Simulation summary

amorphous indium zinc oxide with an atomic In:Zn ratio of 1:3, Zn atom (bonded to 5 O; 2.63 Å from the defect) at interstitial H (charge -1; as a hydroxyl; nearest metals Zn at 2.5 Å, In at 2.5 Å, Zn at 2.6 Å, In at 2.7 Å and Zn at 2.7 Å) / LAK on r2SCAN geometries (remark: such values missed their lab check; a learned potential made the glass; it may ionize in a larger cell; metals trap two of the electrons, and in HSE06 such forms are almost never as stable as charge +1) / quadrupole coupling C_Q of ⁶⁷Zn: 25.1 MHz